DFT results

- free-standing 6-cation-layer (0001) slab of hexagonal P-3m1 La2O3, indexed on a 3.9 × 3.9 × 6.1 Å cell, 2×2 cell, bare, doped with 1 Hf for La and 1 N for O per 53 Å² cell, dopants in the outermost cation layer: one-shot HSE06 on r²SCAN+rVV10 orbitals and geometries (remark: not checked against measurements; includes a lasting rearrangement of the host) solution energy (taking up monoclinic HfO2 and NH3 and giving off hexagonal La2O3 and H2O) 2.365 eV per Hf
- amorphous In-Ga-Zn-O (In:Ga:Zn = 3:2:1), O atom (bonded to 2 In and 1 Zn at 1.96 to 2.12 Å), undefected host, quenched structure no. 3: r²SCAN with semicore states (remark: such values missed their lab check; a learned potential made the glass) ¹⁷O quadrupole coupling constant (C_Q) 5.19 MHz
- reaction HfCp(NH)Cl3* → HfCp(NH)Cl2* + Cl* on Hf/N-terminated HfN(100): optB88-vdW//rev-vdW-DF2 (remark: this method puts whole depositions too far uphill) ΔEr (each adsorbed species calculated separately) 0.03 eV
- α-aluminium oxide [R-3c, No. 167], point defect P_i, defects of charge -1 at 1×10²⁰ cm⁻³, no scattering by free electrons or holes, mean over crystal directions: r²SCAN + T-matrix and Boltzmann transport (remark: this method missed its lab check on dopants that give free carriers; the defect's scattering is probably a little low) phonon thermal conductivity at 200 K 37.7 W/m-K, phonon thermal conductivity at 400 K 19.0 W/m-K, phonon thermal conductivity at 600 K 13.6 W/m-K
- GaSb (gallium antimonide), point defect Be_Ga, charge -1, atom: Ga with 4 Sb at 2.65 to 2.67 Å, 4.3 Å from the defect: PBEsol ΔSCF on r²SCAN geometries (remark: such values missed their lab check, which had only other elements; one k-point can split like atoms by about 0.3 eV) change in gallium 2p binding energy from its perfect-crystal value -0.20 eV
- hydroxylated (101) face of α-cristobalite SiO2 with 4.9 OH nm⁻² present as single silanols, band of the rock of CH3 bonded to N (the 3rd highest in wavenumber of 3 such; 4 modes per cell) at the reacting site after the step O-SiMe3* + ZrCp(NMe2)3 → O-Zr(C5H5)(NMe2)2* + SiMe3(NMe2) (earlier: SiMe3(NMe2) binds at O-H and loses NMe2 as HNMe2), 1.6 nm² supercell: r²SCAN+rVV10 (remark: not checked against measurements; the product may have lower forms) per-cell infrared absorption intensity for light polarized normal to the surface 14 km/mol
- near-surface O migration away from the bulk at stepped Ru(10-15), O adlayer at 14.8 at./nm² (15 at./cell), only the most weakly held atom starting below the surface, from its energetically preferred site within a depth of 2.15 Å to its preferred surface site: RPBE on rescaled rev-vdW-DF2 geometries (remark: not checked against measurements; the highest saddle may be that of a move along the surface) overall electronic energy barrier (w/o ZPVE) 0.56 eV
- cleavage of the Ti–O bond by aqueous H2PO4⁻ in the Ti(OH)3-OTi(OH)3 cluster model of TiO2, 3 extra explicit H2O, [etchant] = 1 M, incoming ligand coordinates to the metal first: ωB97M-V/C-PCM//B3LYP-D4 (remark: this method missed its lab check; the metal has fewer neighbors than in many solids, so may react far more easily than its film; the metal may hold too few waters; ωB97M-V's barriers on metals are below measured ones; forms with a further bridge, which can be much lower, were left out) maximum Gibbs energy rise from the reactants or any on- or off-path minimum to a later transition state at 25 °C 59.6 kJ/mol, log10 of the reaction rate per bond in 1/s from the Eyring equation at 25 °C with 1 M etchant 2.4